{"formula": "orthorhombic K2RbI3", "sg": "Immm", "case": "(100) face, film 10.0 angstroms in thickness", "xc": "PET-OMat-S (machine-learned potential)", "surface energy γ [J/m^2]": 0.15}
{"formula": "In3Au4Pd2", "case": "(001)-oriented film, ≈8-Å-thick layer, indices in the ordered crystal's lattice basis", "xc": "r2SCAN meta-GGA", "DOS within ~0.2 eV of EF [states/eV per atom]": 0.342}
{"formula": "ZrNbNO3", "sg": "P21", "xc": "DFT (PBEsol)", "cell volume per atom [A^3/atom]": 11.2}
{"formula": "rhombohedral InSbSe2", "sg": "R-3m", "xc": "r2SCAN meta-GGA", "ΔHf [eV atom⁻¹]": -0.32}